compound	system	theory	result
gas-phase ligand exchange Rh(cod)Cp + AlH3 → RhH(cod) + AlH2Cp	cod: 1,5-cyclooctadiene	ωB97X-D3(BJ)	new Rh–H bond length in the first product 1.59 angstrom; Mayer bond order of the new Rh-H bond in the first product 0.89; Rh Hirshfeld charge (first product) 0.26 e; r_Al–C (new bond in product 2) 2.23 angstrom; MBO(Al–C) for the new bond in the second product 1.88; Hirshfeld partial charge q(Al) in the second product 0.40 e
gaseous RhHCl	name: chlorohydridorhodium	ωB97X-D3(BJ)	rhodium–hydrogen distance 1.507 angstrom; rhodium–chlorine distance 2.211 angstrom; ∠Cl–Rh–H 93 degrees
the transition state of the gas-phase protolysis RhH(CO)4 + HI → RhI(CO)4 + H2	singlet path	ωB97X-D3(BJ)	d(Rh–H) of the breaking bond 1.83 angstrom; breaking-bond Rh-H MBO 0.41; d(H–I) of the breaking bond 2.16 angstrom; breaking-bond H-I MBO 0.29; interatomic distance R(Rh-I) of the incipient bond 3.79 angstrom; Mayer bond index for the forming Rh-I bond 0.14